Simulation summary

| Compound | Symmetry | Case | Method | Remark | Result |
|---|---|---|---|---|---|
| ZrFeCo4 | F-43m | Pt substituting for Fe, 1 in 4 | MS-PBEl | doubtful: it includes the strain energy of another functional's geometry | substitutional energy -1.12 eV |
| trigonal intermetallic V4Cr2Mn3 | P-3m1 | (10-10) slab, 13.9 Å film | HSE06 hybrid DFT | doubtful: it includes the strain energy of another functional's geometry | E_surf 3.73 J/m^2 |
| MgTaRu2 | Fm-3m | (110) surface, 4.4 Å film | HLE17 | - | electronic DOS in a window of about ±0.2 eV centered on the Fermi energy 1.126 states/eV per atom |
| Zr3S2Se4 | C2/m | sheet, 2 layers | DFT-LDA | - | E_vac − E_CBM 5.49 eV |
| cubic intermetallic ScCu4Al | F-43m | Sn_Al, 1 in 4 | HSE06 hybrid DFT | - | substitutional energy 0.11 eV |
| monoclinic radium cobalt nitride (RaCoN3) | C2/m | (010) slab, 4.5 Å film | r2SCAN meta-GGA | - | calculated band gap 0.30 eV |
| orthorhombic Cu3AsS4 | Pmn21 | Ti_As, 1 in 4 | DFT-LDA | doubtful: it includes the strain energy of another functional's geometry | substitutional energy -3.35 eV |
| trigonal ordered Hf0.5Ti0.5N | P-3m1 | Ta_Hf (site 2 of 2), 16.7% Ta | DFT (PBEsol) | - | electronic DOS in a window of about ±0.4 eV centered on the Fermi energy 0.363 states/eV per atom |
| tetragonal intermetallic Rh3PtAl4 | P4/mmm | (110) slab, 8.3 Å film | r2SCAN+SOC | - | work function 4.86 eV |
| La7Bi3N2 | I4/mmm | P substituting for Bi (9-fold site), 1 in 6 | r2SCAN meta-GGA | - | substitutional energy 0.01 eV |
| tetragonal gallium aluminum nitride (Ga2AlN3) | P-4m2 | neutral Vac_Ga (site 3 of 3), 48-atom cell | r2SCAN meta-GGA | - | average outward breathing displacement of the defect's nearest neighbours 0.182 Å; largest displacement magnitude among host-lattice atoms 0.182 Å |
| monoclinic yttrium tin telluride (Y3SnTe2) | C2/m | Bi_Y (site 2 of 2), 1 in 15 | DFT (PBEsol) | - | substitutional energy 2.61 eV |
| CoAgAl2 | I-4m2 | (100) surface, 11.0 Å film | r2SCAN meta-GGA | - | nearest-neighbor distance averaged over all atoms 2.457 Å; slab thickness between the outermost nuclei 10.27 Å; min. internuclear distance 2.289 Å |
| tetragonal copper indium aluminum telluride (Cu2InAlTe4) | I-42m | (100) slab, 9.1 Å film | HISS | - | calculated smallest direct gap 1.595 eV |
| orthorhombic Sr2Au4Ge3Sb | C222 | La_Sr, 1 in 6 | r2SCAN meta-GGA | - | substitutional energy -0.57 eV |
| tetragonal intermetallic ZrTa2Nb3 | P4/mmm | neutral Vac_Zr, 24-atom cell | r2SCAN+SOC | - | electronic DOS in a window of about ±0.4 eV centered on the Fermi energy 1.358 states/eV per atom |